Q: What does HSE06@PBE give for a two-dimensional crystal of CdI2-type HfS2 (1 ML)?
A: The conduction band minimum below the vacuum level is 4.76 eV.

Task: estimate the DFT-r2SCAN result for an AuBe(0 0 1) slab (space group P2_13, no. 198) (11.6 Å thick film).
Answer: surface energy per unit area 1.14 J m⁻²

Task: estimate the DFT-PBE result for a two-dimensional crystal of Sb2S3.
Answer: conduction band minimum below the vacuum level 4.27 eV

Q: What does DFT-PBE give for a (111)-oriented slab of LiZn (ca. 14 Å thick, outermost zinc exchanged for aluminum)?
A: The vacuum work function is 4.39 eV.